DFT results

bilayer of WSSe (S-W-Se from the bottom) on MoSSe (S-Mo-Se from the bottom) midway between AbA BcB and AbA CaC stacking, sites lettered from the bottom, anions in capitals, strained to a common lattice by optB86b-vdW (remark: not checked against measurements) -> electrostatic potential step (vacuum above minus below) 1424.5 mV
F-for-O substitution in amorphous In-Zn oxide with 5 In to every 1 Zn, at an O site originally bonded to In at 2.08 Å, In at 2.13 Å, In at 2.17 Å, In at 2.27 Å by DD-PBE0 (remark: a learned potential made the glass; not checked against measurements; one site in one model; includes a lasting rearrangement of the glass) -> reaction energy of filling the O vacancy (negative if favourable) (from ½F2, charge 0 when empty and +1 when filled, Fermi level at the conduction band minimum) -4.63 eV, reaction energy of filling the O vacancy (negative if favourable) (from ½F2, charge +2 when empty and +1 when filled, Fermi level at the conduction band minimum) -4.36 eV